First-principles data

Formula; Case; Theory; Remark; Result
Al2O3 on In-terminated InP(001); mean line of the regular O atoms inside the amorphous Al2O3 in a stack; PBEsol on HSE06 geometries; one small model of the interface; standard deviation of the initial-state O 1s core-level shift across atoms 0.36 eV
a-HfO2-coated a-InGaZnO4; mean line of the regular O atoms inside the amorphous HfO2 in a stack; PBEsol on HSE06 geometries; one small model of the interface; standard deviation of the initial-state O 1s core-level shift across atoms 0.24 eV
amorphous In-Zn oxide (In:Zn = 1:3); 81 O atoms, defect-free, quenched sample 2; r²SCAN; "not checked against measurements; a learned potential made the glass"; "standard deviation of the initial-state O 1s core-level shift across atoms 0.27 eV; minimum initial-state ΔBE(O 1s) referenced to the average BE -0.74 eV; ΔBE_max(O 1s) (initial-state approximation, referenced to the site average) 0.61 eV"
HfO2 (amorphous) contacted on both sides by TiN(001); mean line of the regular O atoms 3 to 5.5 Å from the metal in the amorphous HfO2 in a stack; PBEsol on r2SCAN geometries; "one small model of the interface; the stack has a lower, rebuilt form"; standard deviation of the initial-state O 1s core-level shift across atoms 0.25 eV
low-density a-InGaZnO4 (ρ = 4.75 g/cm³); 96 O atoms, quenched structure 8, no defects; r²SCAN; "not checked against measurements; a learned potential made the glass"; "standard deviation of the initial-state O 1s core-level shift across atoms 0.35 eV; minimum initial-state ΔBE(O 1s) referenced to the average BE -0.94 eV; ΔBE_max(O 1s) (initial-state approximation, referenced to the site average) 0.72 eV"
amorphous multicomponent oxide with In, Ga and Zn cations in a mole ratio of 1:3:6; 84 O atoms, quenched structure 2, no defects; r²SCAN; "not checked against measurements; a learned potential made the glass"; "standard deviation of the initial-state O 1s core-level shift across atoms 0.35 eV; minimum initial-state ΔBE(O 1s) referenced to the average BE -0.87 eV; ΔBE_max(O 1s) (initial-state approximation, referenced to the site average) 0.78 eV"
amorphous multicomponent oxide with In, Ga and Zn cations in a mole ratio of 2:1:2; 91 O atoms, quenched structure 1, no defects; r²SCAN; "not checked against measurements; a learned potential made the glass"; "standard deviation of the initial-state O 1s core-level shift across atoms 0.31 eV; minimum initial-state ΔBE(O 1s) referenced to the average BE -0.81 eV; ΔBE_max(O 1s) (initial-state approximation, referenced to the site average) 1.14 eV"